{"formula": "Ga3Al3NP5", "sg": "#8", "xc": "GFN1-xTB (tight binding)", "lowest optical phonon at the zone centre (negative if imaginary) [cm⁻¹]": 74.41}
{"formula": "ordered Ge0.25Si0.75", "sg": "#160", "case": "under an applied pressure of 1 GPa", "xc": "GFN1-xTB (tight binding)", "lowest optical phonon at the zone centre (negative if imaginary) [cm⁻¹]": 77.11}